First-principles data

the gas-phase reaction IrCp(CO)(PEt3) → IrCp(CO) + PEt3 by PBE0-D3(BJ) → Ir-P distance to the leaving ligand in the reactant 2.226 Å, total Wiberg-Mayer bond order to the leaving ligand 0.75, relaxed force constant of the bond that breaks 269 N/m, Bader charge on the leaving ligand in the reactant 0.37 e, electronic dissociation energy to unrelaxed fragments 345 kJ/mol